{"compound": "FrGdZnSe3", "space_group": "Cmcm", "method": "r²SCAN+rVV10", "volume [Å³ per atom]": 31}
{"compound": "NbOBr2Cl", "space_group": "#5", "method": "r²SCAN+rVV10", "quadrupole coupling size (O) [MHz]": 1.01, "highest NQR line (O) [MHz]": 0.290, "field gradient Vzz (Cl) [×10²¹ V/m²]": 7.45, "field gradient's asymmetry (Cl)": 0.86, "quadrupole coupling size (Cl) [MHz]": 14.7, "highest NQR line (Cl) [MHz]": 8.23}
{"compound": "Y5PtGa2", "space_group": "#140", "method": "r2SCAN", "absorption of a small sphere in water (400 to 700 nm) [μm²/μm³]": 27, "absorption of a small sphere in water (700 to 1350 nm) [μm²/μm³]": 5.2}
{"compound": "ScAuIn2", "space_group": "#139", "method": "r2SCAN", "absorption of a small sphere in water (400 to 700 nm) [μm²/μm³]": 16, "absorption of a small sphere in water (700 to 1350 nm) [μm²/μm³]": 3.3}
{"compound": "La4RhPtTe2", "space_group": "#10", "method": "r²SCAN+rVV10", "bulk modulus [GPa]": 65}
{"compound": "ordered SrPt2In0.5Ga1.5", "space_group": "#115", "method": "r2SCAN", "nearest neighbours (Pt–Ga) [Å]": 2.50, "nearest neighbours (Pt–In) [Å]": 2.67, "nearest neighbours (Sr–Pt) [Å]": 3.33}
{"compound": "CuPS3", "space_group": "#12", "method": "r2SCAN", "volume [Å³ per atom]": 21}
{"compound": "Na3LaU2S6", "space_group": "#12", "method": "HSE06", "calculated least direct gap [eV]": 0.77}
{"compound": "Cu6Au", "space_group": "#166", "method": "r2SCAN", "nearest neighbours (Cu–Cu) [Å]": 2.40, "nearest neighbours (Cu–Au) [Å]": 2.56}
{"compound": "TiV4Cr", "space_group": "#123", "method": "r2SCAN", "Curie Weiss temperature [K]": -867}
{"compound": "Sc3Co2Ge4", "space_group": "#12", "method": "r2SCAN", "remark": "metallic, and in good metals electrons carry most of the heat", "bulk over shear modulus": 1.73, "longitudinal sound speed [km/s]": 5.66, "transverse sound speed [km/s]": 3.23, "mean sound speed [km/s]": 3.59, "Debye temperature [K]": 421, "minimum lattice thermal conductivity [W/(m K)]": 1.0}
{"compound": "CeSi (cerium monosilicide)", "space_group": "#62", "method": "r2SCAN", "reflectance (450 nm) [%]": 46, "reflectance (550 nm) [%]": 44, "reflectance (633 nm) [%]": 44, "reflectance (650 nm) [%]": 44}